DFT results

formula; space group; case; measured; method; remark; result
orthorhombic BaBr2 (001); Pnma; 14.8 Å slab; -; DFT (r2SCAN); -; computed bandgap 5.02 eV
BaCd2P2; P-3m1; (10-11) surface, 6.9 Å film; -; PBE+D4; -; electron affinity (EA) 2.51 eV
brucite MgH2O2; -; 2D sheet, 2 monolayers; -; PBE+D3(BJ); -; conduction-band effective mass 0.79 mₑ
antifluorite Ir2P; -; tellurium substitutional on phosphorus, on 1 of 8 sublattice sites; -; RPBE; -; average DOS within approximately ±0.4 eV of the Fermi level 0.303 states/eV per atom
WMoS2Se2; P3m1; neutral sulfur-on-molybdenum antisite defect, 24-atom simulation cell, with respect to the elemental phases; -; optB86b-vdW; doubtful: it includes the strain energy of another functional's geometry; formation energy E_f 5.63 eV
MoP2 (010); Cmc2_1; 16.8 Å slab; -; DFT (r2SCAN); -; average DOS within approximately ±0.2 eV of the Fermi level 0.211 states/eV per atom
TiPtS4; P-3m1; neutral platinum vacancy, 24-atom host supercell; -; optB86b-vdW; -; average DOS within approximately ±0.4 eV of the Fermi level 0.395 states/eV per atom
Zr3NbN4; Cmmm; neutral zirconium vacancy (site 1 of 2), 32-atom simulation cell, with respect to the elemental phases; -; r2SCAN+rVV10; doubtful: it includes the strain energy of another functional's geometry; formation energy E_f 2.38 eV
pyrite-type MgTe2; Pa-3; -; -; hybrid DFT (HSE06); -; computed Eg (direct) 1.869 eV
HfTiSi4; F222; (110) surface, 4.3 Å film; -; DFT (r2SCAN); -; workfunction 3.61 eV
ZrVWC2 (11-20); R3m; 6.2 Å slab; -; DFT (r2SCAN); doubtful: it includes the strain energy of another functional's geometry; surface energy γ 2.96 J/m^2
RuPdZnPb (110); P4mm; 6.8 Å slab; -; rev-vdW-DF2; -; average DOS within approximately ±0.2 eV of the Fermi level 0.718 states/eV per atom
GaS; R-3m; sheet, 4 layers; GaS (P63/mmc): ionisation energy = 6.5 eV; PBE+D3(BJ); -; ionisation energy 5.70 eV
Hf2Sn2Se5S3; -; 2D sheet; -; DFT-PBE; doubtful; workfunction 6.36 eV
CdInAlO4; R3m; -; -; DFT-PBE; doubtful: it includes the strain energy of another functional's geometry; enthalpy of formation -1.86 eV atom⁻¹
ThGe2; Cmmm; (100) surface, 8.0 Å film; -; DFT-PBEsol; -; surface energy γ 1.24 J/m^2
In2Ga5P7; Imm2; neutral indium vacancy, 28-atom simulation cell, with respect to the elemental phases; -; PBEsol+D3(BJ); doubtful: it includes the strain energy of another functional's geometry; formation energy E_f 4.25 eV
ordered HfSe0.5Te1.5; P3m1; neutral tellurium vacancy (site 3 of 3), 24-atom host supercell; -; PBE+D3(BJ); -; average DOS within approximately ±0.4 eV of the Fermi level 0.336 states/eV per atom
HfW2CrN2; P4mm; -; -; DFT-PBEsol; -; average DOS within approximately ±0.2 eV of the Fermi level 0.348 states/eV per atom
SnPt2Se6; C2/m; 2D sheet, 1-layer; -; PBE+D3(BJ); -; cleavage energy Ecl 0.47 J/m^2
MoO3-II; P2_1/m; phosphorus substitutional on oxygen (site 2 of 3), on 1 of 24 sublattice sites; -; rVV10; -; ΔE_sub 4.73 eV
IrCo2; P-3m1; -; -; DFT (r2SCAN); -; net magnetization 1.51 μB per atom
LaYGeI2; P2/m; -; -; r2SCAN+rVV10; -; enthalpy of formation -1.63 eV atom⁻¹
CoFe; -; (110)-oriented slab, ≈8 Å thick, Fe → Ga substitution at the outermost Fe sites; -; DFT-PBE; -; "average DOS within approximately ±0.2 eV of the Fermi level 0.573 states/eV per atom; spin polarization near the Fermi level -13.20 %; maximum local spin moment 2.673 Bohr magnetons"